Calculated properties

Compound  Space group  Case  Method  Remark  Result
amorphous SiO2 with a surface OH density of 4.1 nm⁻²  -  etch step (*O)3SiF + HCl(g) + NH3(g) → (*O)2SiClF + *OH + NH3(g) (HCl breaking the Si-O back bond, with NH3 as the proton's relay), at the Si that starts bonded to F at 1.58, O at 1.60, O at 1.61 and O at 1.63 Å, whose 1.63 Å bond breaks, 1.45 nm² cell  rev-vdW-DF2//r2SCAN+rVV10  r2SCAN+rVV10 missed its lab check on barriers; a higher saddle may lie on the way; one patch of a glass that a learned potential made; one site of one small amorphous model; the reference surface relaxed to a lower form; the saddle covers only a later part of the step; the saddle covers only part of the step; the surface is metastable, as it has a lower form  ΔE‡_rev (adsorbed products → TS) 1.40 eV
TiSi  Pnma  free-standing 1.36 nm diameter [010] nanowire, 36 atoms per repeat, as Ti18Si18, 300 K, current along the wire  RPBE on rescaled r2SCAN geometries  not checked against measurements; functionals differ widely on its moments  ballistic conductance for a Fermi level shift of -0.2 eV 6.02 G₀; ballistic conductance for a Fermi level shift of -0.1 eV 5.06 G₀; ballistic conductance for a Fermi level shift of +0.1 eV 3.12 G₀; ballistic conductance for a Fermi level shift of +0.2 eV 3.71 G₀
N on O's site in amorphous InGaZnO4  -  at an O site originally bonded to Ga at 1.92 Å, Zn at 2.00 Å, Ga at 2.11 Å, In at 2.25 Å  HSE06 (relaxed in HSE06)  a learned potential made the glass; not checked against measurements, and a related check on crystals missed; one site in one model; includes a lasting rearrangement of the glass  defect correlation energy U_eff -0.67 eV
hydroxyl-covered wurtzite-type ZnO(0001) bearing 5.6 bridge-bonded OH groups per square nanometer  -  Ta atom (in C8H24N4Ta; bonded to 4 N, and to 2 O of the surface) of the adsorbed product of the step O-H* + Ta(NMe2)5 → O-Ta(NMe2)4* + HNMe2, coverage 0.92 per nm²  r2SCAN ΔSCF on r2SCAN+rVV10 geometries  its lab check passed, but had no case like this; the slab has an unscreened polarization field; the slab's own field lowers the top's lines by roughly 0.2 eV against the substrate's; its calibration, in a metal, may not carry over; the product may have lower forms; less sure for a transition metal in a compound  Ta 4f7/2 BE (vs. E_vac of the adsorbate-free surface, one-point calibration to experiment) 27.54 eV